With HISS, we obtain for Sc2NO(0 0 1) surface in C2/c (4.4 Å film) a calculated bandgap energy of 0.0 eV.